Calculated properties

Compound & Case & Theory & Remark & C_Q (e²qQ/h) of ⁶⁷Zn [MHz] \\
\hline
amorphous-phase InGaZnO$_{4}$ & Zn atom (bonded to 4 O; 2.49 Å from the defect) at an O vacancy (charge +2; the missing O was bonded to 2 Ga and 1 Zn; nearest metals Ga at 1.6 Å, Zn at 1.9 Å, Zn at 2.5 Å, Ga at 2.8 Å and Zn at 3.1 Å) & LAK on r²SCAN geometries & such values missed their lab check; a learned potential made the glass; includes a lasting rearrangement of the glass & 18.0 \\